Crystal  Symmetry  Case  Method  Remark  Bulk modulus B0 [GPa]  observed
CuIrAl₄  P4/mmm, No. 123  (1+1) SL  PET-OMAD-S (machine-learned potential)  -  107  -
PbFCl-type lanthanum fluoride selenide  -  -  SevenNet-l3i5 (machine-learned potential)  -  86  -
K₄Sn₂Ge₂As₂SbP  Pm, No. 6  (2+2) SL  SevenNet-l3i5 (machine-learned potential)  -  20  -
Sr₂LiCuP₂  Pmm2, No. 25  (2+2) SL  GGA-PBEsol  -  57  -
CuNiO₂  Pmmm, No. 47  (1+1) SL  GGA-PBEsol  -  182  -
IrFe₂Co₂Ni  P2₁, No. 4  (2+2) SL  PET-OMat-S (machine-learned potential)  -  136  -
CsRbZn2P2  P-3m1  -  PET-OMat-S (machine-learned potential)  -  33  -
MnCo₂Sn  P4/mmm, No. 123  -  GGA-PBEsol  -  190  -
Pd₂AlSn  Pmc2₁, No. 26  (1+1) SL  GGA-PBEsol  -  128  -
BaMg₂AuCd  I4mm, No. 107  -  SevenNet-0 (machine-learned potential)  doubtful: it relaxed to a cell whose proportions differ from the given one's by over 8%  36  -
Pt₃PdCoNiGe₆  Pm, No. 6  -  MACE-MPA-0 (machine-learned potential)  -  137  -
Ba₂MoWO₈  I4̄, No. 82  (1+1) SL  PET-OMat-S (machine-learned potential)  -  54  -
Pd₂AlCu  Pmma, No. 51  (2+2) SL  GGA-PBEsol  -  179  -
Mg₂SnSiN₄  Cm, No. 8  (1+1) SL  PET-OMAD-S+D3(BJ) (machine-learned potential)  -  149  -
Ce₂AgAuGe₂  P3m1, No. 156  (1+1) SL  PET-OMat-S (machine-learned potential)  -  68  -
AuZn₃  I4/mmm, No. 139  -  PET-OMat-S (machine-learned potential)  -  93  -
B2 MoW  Pm3̄m, No. 221  (1+1) SL  optB88-vdW  -  283  -
WPt2Pd2  C2/m  -  EAM (force field)  -  221  -
NaLaNiCuAs₂  P3m1, No. 156  (1+1) SL  HSE  -  54  -
AgNi  Cmmm, No. 65  -  PET-OMat-S (machine-learned potential)  -  124  -
Mo  Im-3m  -  r²SCAN  -  272  bulk modulus = 272.5 GPa (300 K)
Sr₂SiGeO₆  Pmma, No. 51  (2+2) SL  GGA-PBEsol  -  199  -
wurtzite InAs  P63mc  -  MACE-MPA-0+D3(BJ) (machine-learned potential)  -  58  InAs (F-43m): bulk modulus = 61 GPa
Ca₂ZnCdP₂  P2/m, No. 10  (2+2) SL  PET-OMat-S (machine-learned potential)  -  52  -